First-principles data

Sc_Mg-Hᵢ in rock salt MgO (charge 0, atom: Sc with 1 H at 1.72 Å and 6 O at 2.17 to 2.19 Å, part of the defect) was studied in HSE06 ΔSCF on r2SCAN geometries (remark: such values missed their lab check, which had only other elements), where its ΔEB(Sc 2p) relative to Sc_Mg (q = +1) equals -1.64 eV.